DFT results

| Crystal | Symmetry | System | Method | Remark | Result |
|---|---|---|---|---|---|
| Pt4Ag(100) | I4/m | 9.4 Å thick film | PET-OMAD-S (machine-learned potential) | - | surface energy γ 1.9 J/m^2 |
| Cd5S3SeTe(010) | Imm2 | 4.3 Å thick film | r2SCAN+D3(BJ)-ATM | - | CBM depth below vacuum 3.6 eV |
| Bi2Sb4Se3Te6 | P1 | sulfur-on-selenium substitution (next to 1 Bi and 5 Sb), 1/6 substitution | DFT (LDA) | - | ΔE_sub -0.1 eV |
| ilmenite nickel titanium oxide | R-3 | tantalum-on-nickel substitution, 1/8 substitution | DFT-PBEsol | not the ground state | total spin magnetic moment of the cell 11 Bohr magnetons; highest spin moment of any atom 1.360 Bohr magnetons |